Calculated properties

SbPbS2 (space group P63/mmc)
functional: DFT (PBEsol)
average DOS within approximately ±0.2 eV of the Fermi level: 0.353 states/eV per atom